compound & functional & result \\
\hline
atomic F adsorbed on Pt(111) & rev-vdW-DF2 & change in zero-point energy upon adsorption 0.04 eV; adsorbate net charge from Bader charge analysis -0.55 e; adsorption-induced work function change at a coverage of one adsorbate per 1.29 nm² 0.33 eV; highest unscaled harmonic adsorbate frequency ω_max 479 cm⁻¹ \\
Al(CH3CH(CH2)CH3)2Cl adsorbed on Al-terminated NiAl(100) & rev-vdW-DF2 & change in zero-point energy upon adsorption -0.08 eV; adsorbate net charge from Bader charge analysis -0.58 e; adsorption-induced work function change at a coverage of one adsorbate per 1.49 nm² -0.20 eV; highest unscaled harmonic adsorbate frequency ω_max 2995 cm⁻¹ \\